Computed values

Crystal  Space group  System  Theory  Remark  Result
In4GaNAs4  I-4  neutral In vacancy, 30-atom cell  r2SCAN meta-GGA  -  maximum change in position of a host atom 0.351 Å
Ru4Rh5  I4/mmm  neutral O interstitial, 27-atom cell, Rh-rich  mBEEF  doubtful: it includes the strain energy of another functional's geometry  E<sub>form</sub> 1.49 eV
ScSeS  C2/m, #12  (001) surface, 15.1 Å film  GGA-PBEsol  -  calculated smallest valence-to-conduction band gap at the same k-point 1.002 eV
Ga2Al2NP3  P3m1  (11-20) surface, 5.5 Å film  r2SCAN meta-GGA  -  calculated E<sub>gap</sub> 1.58 eV